P42/nmc-phase HfO2 whose cation sites are 9.38% Cd and whose O sites are 4.69% vacant, the vacancies compensating the dopant, fully relaxed, single Hf29Cd3O61 SQS / r2SCAN+rVV10 (remark: the tetragonal cell is distorted, and is tetragonal only on average) / mean BEC of Cd 2.53 e / mean BEC of Hf 5.17 e / mean BEC of O -2.58 e